Simulation summary

| Crystal | Space group | System | Method | Remark | Frequency of the lowest phonon-scattering resonance, sharp or broad, determined from scattering phase shifts [THz] |
|---|---|---|---|---|---|
| ZnInGaO4 | R3m | Re on In's site, ordered model, charge +1, 3 unpaired electrons | PBEsol (partly with r2SCAN force constants) + T-matrix | not checked against measurements; the defect's scattering is probably a little low; a charged defect's resonance can depend on the cell's size; leaves out scattering by the defect's spin or reorientation; the real, disordered material conducts heat much less well | 2.4 |
| zinc-blende indium(III) phosphide | - | Mg-for-In substitution, charge state -1 | r2SCAN + T-matrix | not checked against measurements; the defect's scattering is probably a little low; a charged defect's resonance can depend on the cell's size; the change in the bonds probably reaches beyond the atoms calculated | 3.0 |
| wurtzite beryllia | P6₃mc | In-for-Be substitution, charge state +1 | PBEsol (partly with r2SCAN force constants) + T-matrix | not checked against measurements; the defect's scattering is probably a little low; a charged defect's resonance can depend on the cell's size; from a small supercell, whose images affect the defect strongly | 3.5 |
| rutile germanium oxide | - | vacant Ge lattice site, charge state -4 | r2SCAN + T-matrix | not checked against measurements; the defect's scattering is probably a little low; a charged defect's resonance can depend on the cell's size; the change in the bonds probably reaches beyond the atoms calculated; a lower structure may have been missed; this charge state may not be the stable one | 4.6 |
| alpha-Al2O3 | R-3c | In on Al's site, charge -2, In relaxed off the site | HSE06 (partly with r2SCAN force constants) + T-matrix | not checked against measurements; the defect's scattering is probably a little low; a charged defect's resonance can depend on the cell's size | 3.2 |
| β-gallia | C2/m | Mg-for-Ga substitution, octahedral Ga site, -1 charge state | HSE06 (partly with r2SCAN force constants) + T-matrix | not checked against measurements; the defect's scattering is probably a little low; a charged defect's resonance can depend on the cell's size | 5.8 |
| 4H-silicon carbide | - | Ga-for-C substitution, hexagonal C position in the 4H lattice, charge q = +2, 3 unpaired e⁻ | PBEsol (partly with r2SCAN force constants) + T-matrix | not checked against measurements; the defect's scattering is probably a little low; a charged defect's resonance can depend on the cell's size; leaves out scattering by the defect's spin or reorientation; from a small supercell, whose images affect the defect strongly | 3.9 |
| zinc-blende aluminum antimonide | - | Si interstitial defect, charge state +2 | PBEsol (partly with r2SCAN force constants) + T-matrix | not checked against measurements; the defect's scattering is probably a little low; a charged defect's resonance can depend on the cell's size | 3.2 |
| wurtzite GaN | P63mc | La on Ga's site, neutral | r2SCAN + T-matrix | not checked against measurements | 2.6 |
| zinc-blende indium(III) arsenide | F4̄3m | Cl-for-As substitution, charge state +2 | HSE06 (partly with r2SCAN force constants) + T-matrix | not checked against measurements; the defect's scattering is probably a little low; a charged defect's resonance can depend on the cell's size | 1.2 |
| monoclinic hafnium dioxide | P2₁/c | As-for-O substitution, O_3c site, defect charge +1, As relaxed to an interstitial-like position next to the vacated site | PBEsol (partly with r2SCAN force constants) + T-matrix | not checked against measurements; the defect's scattering is probably a little low; a charged defect's resonance can depend on the cell's size; the host's anharmonic force constants fit less well than usual | 1.8 |
| diamond cubic Si | Fd-3m | interstitial Ru, neutral, 2 unpaired electrons | r2SCAN + T-matrix | not checked against measurements; leaves out scattering by the defect's spin or reorientation | 3.2 |
| ZnTe | F-43m | Al on Zn's site, charge +1 | HSE06 (partly with r2SCAN force constants) + T-matrix | not checked against measurements; the defect's scattering is probably a little low; a charged defect's resonance can depend on the cell's size | 2.4 |
| rutile stannic oxide | P4₂/mnm | C-for-O substitution, charge state -1, 1 unpaired electron | HSE06 (partly with r2SCAN force constants) + T-matrix | not checked against measurements; the defect's scattering is probably a little low; a charged defect's resonance can depend on the cell's size; leaves out scattering by the defect's spin or reorientation | 4.7 |
| cubic zinc(II) selenide | - | vacant Zn lattice site, charge state -2 | PBEsol (partly with r2SCAN force constants) + T-matrix | not checked against measurements; the defect's scattering is probably a little low; a charged defect's resonance can depend on the cell's size; a lower structure may have been missed; this charge state may not be the stable one | 2.9 |
| C | Fd-3m | Sn on C's site, neutral | r2SCAN + T-matrix | not checked against measurements | 6.5 |
| 3C-gallium(III) phosphide | - | H interstitial defect, charge state +1 | r2SCAN + T-matrix | not checked against measurements; the defect's scattering is probably a little low; a charged defect's resonance can depend on the cell's size; rough, as an atom is too loosely held to be harmonic | 2.1 |
| zinc-blende GeSi | - | O-for-Ge substitution, ordered supercell, q = -1, 1 unpaired electron, off-site O (interstitial–vacancy-like) | PBEsol (partly with r2SCAN force constants) + T-matrix | not checked against measurements; leaves out scattering by the defect's spin or reorientation; from a small supercell, whose images affect the defect strongly; the real, disordered material conducts heat much less well; rough, as an atom is too loosely held to be harmonic; the force constants are rough | 1.9 |
| cubic boron arsenide | F4̄3m | Na-for-B substitution, net charge -2, off-centre Na in the optimised geometry, akin to an interstitial with an adjacent vacancy | r2SCAN + T-matrix | not checked against measurements | 2.6 |
| diamond-cubic germanium | Fd3̄m | Ca on a lattice site, net charge -2, off-centre Ca in the optimised geometry, akin to an interstitial with an adjacent vacancy | PBEsol (partly with r2SCAN force constants) + T-matrix | not checked against measurements; from a small supercell, whose images affect the defect strongly; the host's gap nearly or wholly closes in this functional; rough, as an atom is too loosely held to be harmonic; sensitive to a small gap between the defect's levels | 1.1 |
| zinc-blende gallium antimonide | - | Mg interstitial defect, charge state +2 | r2SCAN + T-matrix | not checked against measurements; the defect's scattering is probably a little low; a charged defect's resonance can depend on the cell's size | 2.7 |
| zinc-blende aluminum arsenide | - | Ta-for-Al substitution, charge state +2 | PBEsol (partly with r2SCAN force constants) + T-matrix | not checked against measurements; the defect's scattering is probably a little low; a charged defect's resonance can depend on the cell's size; from a small supercell, whose images affect the defect strongly | 1.8 |
| wurtzite aluminum nitride | - | Co-for-Al substitution, +1 charge state with 5 unpaired e⁻ | r2SCAN + T-matrix | not checked against measurements; the defect's scattering is probably a little low; a charged defect's resonance can depend on the cell's size; leaves out scattering by the defect's spin or reorientation | 6.5 |
| cubic indium sesquioxide | - | Si-for-In substitution, In site with S₆ symmetry, charge state +1 | r2SCAN + T-matrix | not checked against measurements; the defect's scattering is probably a little low; a charged defect's resonance can depend on the cell's size | 4.0 |
| beta-silicon nitride | - | As-for-N substitution, site N 6h, charge 0, relaxed off-site As | r2SCAN + T-matrix | not checked against measurements; this method makes the pure crystal's conductivity far too high | 3.4 |
| zinc-blende aluminium phosphide | - | La-for-Al substitution, neutral charge state | r2SCAN + T-matrix | not checked against measurements | 1.3 |
| rock-salt magnesia | - | Zn interstitial defect, neutral charge state | r2SCAN + T-matrix | not checked against measurements | 3.0 |
| boron nitride (BN) | F4̄3m | Al interstitial defect, charge state +3 | r2SCAN + T-matrix | not checked against measurements; the defect's scattering is probably a little low; a charged defect's resonance can depend on the cell's size | 11 |
| ZB gallium(III) arsenide | - | Ta interstitial defect, +2 charge state with 3 unpaired e⁻ | r2SCAN + T-matrix | not checked against measurements; the defect's scattering is probably a little low; a charged defect's resonance can depend on the cell's size; leaves out scattering by the defect's spin or reorientation | 3.1 |